[r²SCAN] KBaBi (space group F-43m): ΔE_f = -0.89 eV per atom
[r²SCAN] FrGdV2O7 (space group R3m): ΔE_f = -2.88 eV per atom
[r²SCAN] FeScO2(OH)2 (space group P21): ΔE_f = -2.10 eV per atom
[r2SCAN+rVV10] BaIn2GeS6 (space group P1): ΔE_f = -1.05 eV per atom
[r2SCAN+U] Na4MnOF4 (space group P3m1): ΔE_f = -2.74 eV per atom
[r²SCAN] ThNi (space group Pnma): ΔE_f = -0.32 eV per atom
[r²SCAN] Ca3Mg2B14 (space group I4/mmm), no spin: ΔE_f = -0.33 eV per atom
[r²SCAN] CoMnSe3 (space group R3c): ΔE_f = -0.48 eV per atom